| Crystal | Case | Method | Remark | Result |
|---|---|---|---|---|
| the reaction NHNH* → 2 NH* on Rh(211) | - | optB88-vdW//rev-vdW-DF2 | not checked against measurements | reaction energy (each species adsorbed separately) -1.10 eV |
| amorphous Si₃N₄ film surface with NH₂ and NH site densities of 4.3 and 4.3 nm⁻², respectively | reaction [C3H4F3S]* + MoO2Cl2 → Cl* + [C3H4F3S]MoO2Cl at a full inhibitor layer of CF3C2H4SH (bound by CF3C2H4SH + NH2* → C3H4SF3* + NH3; 3.4 per nm²), less one molecule per cell,, A = 1.16 nm² per cell | rev-vdW-DF2//r2SCAN+rVV10 | not checked against measurements; its edge-sharing tetrahedra may be unusually reactive; one patch of a glass that a learned potential made; the by-product is still bonded; the reference layer relaxed to a lower form; the slab has a lower form | reaction energy (from the separated reactants to an intermediate that still holds the by-product) 0.72 eV |
| reaction Al(N(CH3)2)(dmap)* → Al(dmap)* + N(CH3)2* on Al-terminated θ-CuAl2(001) | dmap: 1-dimethylamino-2-propoxide | rev-vdW-DF2 | this method puts whole depositions too far uphill | reaction energy (each species adsorbed separately) 0.27 eV |
| bare W(110) | reaction MoOCl4 → MoOCl3* + Cl* at a full inhibitor layer of butanal (bound by butanal → C4H7O* + ½ H2; 4.0 per nm²), less one molecule per cell,, 1.48 nm² cell | optB88-vdW//r2SCAN+rVV10 | not checked against measurements; the inhibitors move aside, over an unknown barrier | reaction energy (from the separated reactants to the adsorbed products) -3.55 eV |
| surface step SiH₂OC(CH₃)(CHC(CH₃)(O))* → SiHOC(CH₃)(CHC(CH₃)(O))* + H* on the Cu(111) surface | - | optB88-vdW//rev-vdW-DF2 | not checked against measurements | reaction energy (each species adsorbed separately) 0.15 eV |
| surface reaction CH₃C(O)₂CHC(C)O_ads → CH₃C(O)₂CC(C)O_ads + H_ads on single-crystal Mo(110) | - | RPBE//rev-vdW-DF2 | not checked against measurements | reaction energy (each species adsorbed separately) 0.22 eV |
| the reaction CH2OH* → CH2* + OH* on Si/Ti-terminated C54-TiSi2(131) (axes a < b < c) | - | optB88-vdW//rev-vdW-DF2 | not checked against measurements | reaction energy (each species adsorbed separately) -1.61 eV |
| the reaction SiH3Br* → SiH3* + Br* on Si-terminated hexagonal MoSi2(10-11) | - | r2SCAN+rVV10//rev-vdW-DF2 | not checked against measurements; the surface itself rearranges | reaction energy (each species adsorbed separately) -1.35 eV |
| the reaction CH* → C* + H* on Si-terminated IrSi(011) (axes b < a < c) | - | r2SCAN+rVV10//rev-vdW-DF2 | not checked against measurements | reaction energy (each species adsorbed separately) 0.50 eV |
| amorphous SiO₂ with 4.1 OH/nm² | reaction O-H* + HfCl4 → O-HfCl3* + HCl at a full inhibitor layer of bis(dimethylamino)dimethylsilane (bound by SiMe2(NMe2)2 + H* → SiC4H12N* + C2H7N; 2.1 per nm²), A = 1.45 nm² per cell | optB88-vdW//r2SCAN+rVV10 | not checked against measurements; one patch of a glass that a learned potential made; the slab has a lower form | reaction energy (from the separated reactants to the adsorbed products) -0.81 eV; reaction energy (from the separated reactants to the separated products) -0.36 eV |
| CH₃CH₂CH₂CH* dissociation to CH₃CH₂CH₂C* + H* on the NiAl(110) surface exposing both Al and Ni | - | optB88-vdW//rev-vdW-DF2 | not checked against measurements | reaction energy (each species adsorbed separately) -0.29 eV |
| surface reaction CH₃I_ads → CH₃_ads + I_ads on single-crystal Ru(0001) | - | r2SCAN+rVV10//rev-vdW-DF2 | not checked against measurements | reaction energy (each species adsorbed separately) -2.18 eV |
| dissociation of adsorbed Si₂Cl₆ into 2 adsorbed SiCl₃ on the Si-terminated Mo₃Si(110) surface | - | r2SCAN+rVV10//rev-vdW-DF2 | not checked against measurements | reaction energy (each species adsorbed separately) -1.88 eV |
| clean Si(001)-2×1, strained by −1.5% in its plane | reaction C (adatom) + Si (top layer) → C (top layer) + Si (adatom) (an adatom's exchange into the top layer), 2.29 nm² cell | rev-vdW-DF2//r2SCAN+rVV10 | not checked against measurements | reaction energy -0.54 eV |
| Si(100) 2×1 with both atoms of every dimer bearing one F | etch step (*Si)2SiF2 → the surface without it + SiF2(g) (SiF2 leaving; once the site has reacted with 1 F2), surface area of 1.18 nm² per cell | HSE06-D3(BJ)//r2SCAN+rVV10 with a ωB97M-V cluster correction | r2SCAN+rVV10 missed its lab check on desorption | reaction energy (to the separated products) 3.06 eV; desorption energy of the gaseous product 0.49 eV |
| elementary step CF* -> C* + F* on the Ir(111) surface | - | optB88-vdW//rev-vdW-DF2 | not checked against measurements | reaction energy (each species adsorbed separately) 0.56 eV |
| amorphous HfO2 with 6.7 OH per nm² | reaction [C5H7O2]* + HfCp2Me2 → Me* + [C5H7O2]Hf(C5H5)2Me* (HfCp2Me2 = bis(cyclopentadienyl)dimethylhafnium) at a full inhibitor layer of acetylacetone (enol) (bound by Hacac + OH* → C5H7O2* + H2O; 3.3 per nm²), less one molecule per cell,, 1.19 nm² cell | optB88-vdW//r2SCAN+rVV10 | not checked against measurements; a product has no bond to the surface, and might desorb; one patch of a glass that a learned potential made | reaction energy (from the separated reactants to the adsorbed products) -0.18 eV |
| Pt(111) with 0.9 Br per nm² on its terrace | etch step *Pt + *Br → PtBr(g) (the Pt is an adatom, and takes Br from the terrace), 1.07 nm² cell | RPBE//r2SCAN+rVV10 | not checked against measurements; another form of the site takes a further ligand with no barrier; its electronic state is in doubt | reaction energy (to the adsorbed products, before desorption) -0.53 eV |
| decomposition RhF₅* → RhF₄* + F* over MnP-structured RhSi (011), Si termination, axes b < a < c | - | rev-vdW-DF2 | this method puts whole depositions too far uphill | reaction energy (each species adsorbed separately) -2.28 eV |
| the reaction Al(CH3CH(CH2)CH3)(Cp)* → Al(Cp)* + CH3CH(CH2)CH3* on Al/Rh-terminated RhAl(110) | - | optB88-vdW//rev-vdW-DF2 | this method puts whole depositions too far uphill | reaction energy (each species adsorbed separately) 0.04 eV |
| reaction CH3C(CH2)CH2* → tmm* + H* on Al-terminated RuAl(100) | tmm: trimethylenemethane | r2SCAN+rVV10//rev-vdW-DF2 | not checked against measurements | reaction energy (each species adsorbed separately) 0.15 eV |
| the reaction MoNF2* → MoF2* + N* on Mo/N-terminated β-Mo2N(001) | - | RPBE//rev-vdW-DF2 | this method puts whole depositions too far uphill | reaction energy (each species adsorbed separately) 0.19 eV |
| otherwise bare AlAs(110) | reaction C2H5* → H* + C2H4(g) (β-hydride elimination; the group's β H atom goes to a surface As atom that is bonded to its site) at two bonded surface atoms (Al-C2H5 and bare As), A = 1.36 nm² per surface cell | HSE06-D3(BJ)//r2SCAN+rVV10 | not checked against measurements | reaction energy (to the separated products) 1.87 eV; reaction energy (to the adsorbed products, before desorption) 0.99 eV; desorption energy of the gaseous product 0.88 eV |
| 2×1-reconstructed Ge(100) with both atoms of each dimer terminated by one H apiece | reaction Ge-H* + GeH4 → Ge-GeH3* + H2, A = 1.28 nm² per cell | rev-vdW-DF2//r2SCAN+rVV10 | not checked against measurements; other bonds change too | reaction energy (from the separated reactants to the adsorbed products) -0.51 eV; reaction energy (from the separated reactants to the separated products) -0.48 eV; desorption energy of the gaseous product 0.03 eV |
| reaction Al(EtCp)I* → Al(EtCp)* + I* on Al/Ir-terminated IrAl(110) | - | optB88-vdW//rev-vdW-DF2 | this method puts whole depositions too far uphill | reaction energy (each species adsorbed separately) -0.26 eV |
| amorphous-phase InGaZnO₄ | reaction Ga-O + H2 → Ga-H + H-O of one molecule with one Ga-O bond, at one 2.13 Å bond picked for a low transition state, with the attacked Ga bonded to 5 O, and the leaving O to 2 Zn, 1 In and 1 Ga at angles of 93°, 121° and 129° to the bond | r2SCAN+rVV10 | this method missed its lab check on reaction energies; a learned potential made the glass; the search is unsure in glasses with a metal; reducing the cations instead may be far more favourable | reaction energy (from the free gas and the empty glass, negative if favourable) 0.68 eV |
| clean TiN (100) facet | reaction Mo(MeCp)(CO)2(NO) → Mo(MeCp)(CO)2(NO)* (between the inhibitors; Mo(MeCp)(CO)2(NO) = dicarbonyl(methylcyclopentadienyl)(nitrosyl)molybdenum) at a full inhibitor layer of bis(dimethylamino)dimethylsilane (bound by SiMe2(NMe2)2 → SiC4H12N* + C2H6N*; 1.1 per nm²), A = 1.78 nm² per cell | r2SCAN+rVV10 | not checked against measurements | reaction energy (from the separated reactants to the adsorbed products) -2.26 eV |
| reaction RuCl₂(CO)₃* → RuCl₂(CO)₂* + CO* on Ru/Si-terminated CsCl-type RuSi(110) | - | RPBE//rev-vdW-DF2 | this method puts whole depositions too far uphill | reaction energy (each species adsorbed separately) -0.83 eV |
| amorphous SiOCN with 11 at.% H (Si₄₀O₄₀N₁₈C₁₀H₁₄ model) | reaction Si-N + NH3 → Si-NH2 + H-N of one molecule with one Si-N bond, min. found across such bonds | rev-vdW-DF2 on r2SCAN+rVV10 geometries | the same calculation in r2SCAN+rVV10 missed its lab check on reaction energies; the glass is a bond-switching model | reaction energy (from the free gas and the empty glass, negative if favourable) -0.86 eV |
| GaN(0001), with three Cl for every four top Ga atoms | etch step *GaCl2 + *N + HF(g) + HF(g) → *GaCl2-F + *N-H + HF(g) (HF splitting its H-F bond over GaCl2 and N, with a second HF as the proton's relay), surface area of 1.05 nm² per cell | ωB97M-V//r2SCAN+rVV10 | not checked against measurements; other bonds change too; the polar slab has an unscreened field; the product isn't quite the equation's | reaction energy (from the separated reactants to the separated products) 0.70 eV; reaction energy (from the separated reactants to the adsorbed products, before desorption) 0.64 eV |
| hydroxylated wurtzite ZnO(0001), with 5.6 bridging OH per nm² | etch step *Zn + *OH + HBr(g) → *Zn-Br + H2O(g) (HBr turning OH into H2O), simulation cell of 1.08 nm² | r2SCAN+rVV10 | not checked against measurements; the polar slab has an unscreened field | reaction energy (from the separated reactants to the separated products) -1.22 eV; reaction energy (from the separated reactants to the separated products, at the best site found) -1.43 eV; reaction energy (from the separated reactants to the adsorbed products, before desorption) -2.40 eV |
| amorphous MoO3 with 4.1 OH per nm² (a model of molybdenum's native oxide) | reaction [C2H3O2]* + Hf(NMe2)4 → NMe2* + [C2H3O2]Hf(NMe2)3* (Hf(NMe2)4 = tetrakis(dimethylamido)hafnium) at a full inhibitor layer of acetic acid (bound by AcOH + OH* → C2H3O2* + H2O; 4.1 per nm²), 1.46 nm² cell | rev-vdW-DF2//r2SCAN+rVV10 | not checked against measurements; a structure isn't fully relaxed; one patch of a glass that a learned potential made; the reference layer relaxed to a lower form | reaction energy (from the separated reactants to the adsorbed products) -0.88 eV |